CaP₂GeO₆ in R3̄, on the lattice of CaB2GeO6 by DFT-r2SCAN (remark: doubtful: the cells may be in different spin or electronic states, so their differences needn't come from the stated change) → elastic stiffness coefficient c11 395.7 GPa, elastic stiffness coefficient c12 192.0 GPa, elastic stiffness coefficient c13 108.3 GPa, elastic stiffness coefficient c33 211.2 GPa, elastic stiffness coefficient c44 -8.93 GPa
CeAg₃As₂ in P3̄m1 by SevenNet-0 (machine-learned potential) → elastic stiffness coefficient c11 108.7 GPa, elastic stiffness coefficient c12 73.56 GPa, elastic stiffness coefficient c13 56.07 GPa, elastic stiffness coefficient c33 85.41 GPa, elastic stiffness coefficient c44 17.53 GPa
TaPt in Pm3̄m by DFT (LDA) (remark: doubtful: the cell is unstable against strain in DFT) → elastic stiffness coefficient c11 129.7 GPa, elastic stiffness coefficient c12 332.3 GPa, elastic stiffness coefficient c44 39.27 GPa
UPb in Pm3̄m by SevenNet-l3i5 (machine-learned potential) (remark: doubtful: the cell is unstable against strain in DFT) → elastic stiffness coefficient c11 53.92 GPa, elastic stiffness coefficient c12 75.74 GPa, elastic stiffness coefficient c44 27.68 GPa
ordered Hf₀.₅Ti₀.₅F₃ in Fm3̄m by DFT-r2SCAN (remark: doubtful: the cell is unstable against strain in DFT) → elastic stiffness coefficient c11 -180.3 GPa, elastic stiffness coefficient c12 215.2 GPa, elastic stiffness coefficient c44 -1.59 GPa
CuNb in Pm3̄m by PET-OMat-S (machine-learned potential) → elastic stiffness coefficient c11 135.1 GPa, elastic stiffness coefficient c12 171.1 GPa, elastic stiffness coefficient c44 61.43 GPa
HgIn7 in Fm-3m by SevenNet-l3i5 (machine-learned potential) → elastic stiffness coefficient c11 24.68 GPa, elastic stiffness coefficient c12 28.56 GPa, elastic stiffness coefficient c44 -2.13 GPa
HfRhCoGa in F4̄3m by SevenNet-l3i5 (machine-learned potential) → elastic stiffness coefficient c11 172.2 GPa, elastic stiffness coefficient c12 180.1 GPa, elastic stiffness coefficient c44 37.78 GPa